First-principles data

r2SCAN run on Sc10Pt4Cu3Ag3Sn6Sb4 (space group P2) finished: mean atomic volume = 21.4 Å³ per atom
r2SCAN run on ScCo7Ga16 (space group C2/m) finished: compression modulus = 110 GPa
r2SCAN run on CeRh3B (space group Pm-3m), (100) surface (remark: on the CeRh side of (100), next to Ce and Rh) finished: dissociative adsorption barrier of gas-phase N2 (r2SCAN) = 0.82 eV, dissociation barrier of adsorbed N2 (r2SCAN) = 1.99 eV, ETS(N2 dissociation, r²SCAN) = 0.82 eV, EFS(N2 dissociation, adjacent fragments, r²SCAN) = -1.34 eV
r2SCAN+rVV10 run on Mg12Zn3RhTe16 (space group I-43m) finished: ΔEf = -0.82 eV per atom
r2SCAN run on V3MoC3 (space group I-43m), dilute O solute finished: ΔH_sol(O on C site) = -2.30 eV, enthalpy of solution of O substituting for C at the solubility limit = 1.54 eV, misfit volume of substitutional oxygen on the carbon sublattice = -0.2 Å³
r2SCAN run on Y2ScPt7P3 (space group I-4m2), (118) surface finished: surface energy σ = 1.38 J/m²
r2SCAN run on ScTi2VO6 (space group R-3) (remark: the magnetic order is undecided) finished: largest atomic magnetic moment = 1.92 Bohr magnetons, saturation magnetization = 0.00 T
HSE06 run on CuSi2BN4 (space group Pmn21) finished: ΔEf = -0.81 eV per atom
r2SCAN+U run on NiFe2(PO4)2 (space group P21/c) finished: ΔEf = -2.11 eV per atom
HSE06 run on Mg2CdTe3 (space group P42/mnm) finished: theoretical band gap Eg = 2.78 eV
r2SCAN run on RbV7O16 (space group P1) finished: mean atomic volume = 14.2 Å³ per atom
r2SCAN run on PdSnTe (space group R3), (10-11) surface finished: surface energy σ = 0.57 J/m²
the study of a defect in HSE06 (with r2SCAN's lattice and size correction) run on Zn4B6O12Se (space group I-43m), point defect Al(Zn) finished: EC − ED for Al (HSE06) = 0.46 eV, defect acceptor ionization energy EA − EV calculated with HSE06 = 5.69 eV, HSE06 ionization energy of the deepest defect level, measured from the nearer band edge = 0.46 eV
r2SCAN run on Eu3GaO (space group I4/mcm) finished: magnetization M = 0.00 μB/atom
HSEsol run on PbIn16Se7S16 (space group C2) finished: mean atomic volume = 30.0 Å³ per atom
r2SCAN run on Ta3NbRe4 (space group I4/mmm), (114) surface finished: surface energy σ = 3.38 J/m²